DFT results

At the rev-vdW-DF2 level, the elementary step cyclo[C(CH2CH3)CHCH(O)CHCHCH]* + O* -> cyclo[C(CHCH3)CHCH(O)CHCHCH]* + OH* on the Mo(111) surface (remark: this method missed its lab check) shows an activation barrier from the separately adsorbed reactants of 0.69 eV.
According to rev-vdW-DF2, the reaction cyclo[C(CHCH)CHCHCHCHCH]* + O* → cyclo[C(CHC)CHCHCHCHCH]* + OH* on Ru(10-11) (remark: this method missed its lab check) has an activation barrier from the separately adsorbed reactants of 1.29 eV.
At the r²SCAN+rVV10//rev-vdW-DF2 level, the conversion of adsorbed H2O and adsorbed fluorine into adsorbed HF and adsorbed OH on Ir(211) (remark: the same calculation in rev-vdW-DF2 missed its lab check; the saddle is mainly another motion than the bond's breaking) shows an activation barrier from the separately adsorbed reactants of 0.33 eV.
At the r²SCAN+rVV10//rev-vdW-DF2 level, the reaction step from Al(CH3)2* and WF6* to Al(CH3)2F* and WF5* on the W(110) facet (remark: the same calculation in rev-vdW-DF2 missed its lab check; an adsorbed state has a lower form, perhaps behind a barrier; only an estimate, as no saddle converged; the top lies below the separated reactants or products) shows an activation barrier from the separately adsorbed reactants of -0.08 eV.
According to optB88-vdW//rev-vdW-DF2, the conversion of adsorbed CH2CHCCHCHCHC and adsorbed oxygen into adsorbed CHCHCCHCHCHC and adsorbed OH on Rh(111) (remark: the same calculation in rev-vdW-DF2 missed its lab check) has an activation barrier from the separately adsorbed reactants of 1.43 eV.
At the rev-vdW-DF2 level, the reaction cyclo[CH(O)CH2CHCHCHCH2CH2CH]* + O* → cyclo[CH(O)CH2CHCHCHCHCH2CH]* + OH* on Cu(111) (remark: this method missed its lab check) shows an activation barrier from the separately adsorbed reactants of 0.55 eV.
According to optB88-vdW//rev-vdW-DF2, NbF2(a) + H(a) → NbF(a) + HF(a) on NbSi2(10-12) (Si-terminated) (remark: the same calculation in rev-vdW-DF2 missed its lab check; the surface itself rearranges; the saddle is only one stage's, and another may be higher; DFT didn't follow the whole path; the saddle is mainly another motion than the bond's breaking) has an activation barrier from the separately adsorbed reactants of 1.48 eV.
At the r²SCAN+rVV10//rev-vdW-DF2 level, the removal of one Cl from adsorbed cyclopentadienyltitanium trichloride by AlCl3* to give CpTiCl2* and AlCl4* on Al-terminated Al3Ti(110) (remark: the same calculation in rev-vdW-DF2 missed its lab check; may include the slab's own magnetism; a lower path, on which other bonds change too, may exist) shows an activation barrier from the separately adsorbed reactants of 0.64 eV.
According to RPBE//rev-vdW-DF2, the reaction AlBr* + H* → Al* + HBr* on Al-terminated γ-TiAl(110) (remark: may include the slab's own magnetism; only an estimate, as no saddle converged; the top lies below the separated reactants or products) has an activation barrier from the separately adsorbed reactants of 2.38 eV.
At the rev-vdW-DF2 level, the reaction Ru(EtCp)* + H* → Ru* + EtCpH* on Al-terminated RuAl(100) (EtCpH: 1-ethylcyclopentadiene) (remark: this method missed its lab check; the saddle is only one stage's, and another may be higher; a much lower path may exist; DFT didn't follow the whole path) shows an activation barrier from the separately adsorbed reactants of 2.62 eV.
According to rev-vdW-DF2, the reaction NH3* + O* → NH2* + OH* on Co(0001) (remark: this method missed its lab check; a lower minimum lies just before the saddle) has an activation barrier from the separately adsorbed reactants of 0.91 eV.
According to RPBE//rev-vdW-DF2, the elementary step H2O* + Cl* → HCl* + OH* on hexagonal MoSi2(10-11) with Si termination has an activation barrier from the separately adsorbed reactants of 0.51 eV.
At the optB88-vdW//rev-vdW-DF2 level, the reaction IrCl* + H* → Ir* + HCl* on Si-terminated IrSi(011) (axes b < a < c) (remark: the same calculation in rev-vdW-DF2 missed its lab check; only an estimate, as no saddle converged) shows an activation barrier from the separately adsorbed reactants of 1.63 eV.